First-principles data

| Formula | Case | Method | Remark | Electric quadrupole coupling constant C_Q of the O-17 nucleus [MHz] |
|---|---|---|---|---|
| amorphous InGaZnO4 | O atom (bonded to 2 In and 1 Zn; 3.02 Å from the defect) at an O vacancy holding one H (charge -1; as H on metal; the missing O was bonded to 2 In and 2 Zn; nearest metals In at 2.0 Å, Zn at 2.0 Å, In at 2.5 Å, Zn at 2.8 Å and Ga at 3.6 Å) | HSE06 on r2SCAN geometries | such values missed their lab check; a learned potential made the glass; it may ionize in a larger cell; metals trap two of the electrons, and in HSE06 such forms are almost never as stable as charge +1 | 4.15 |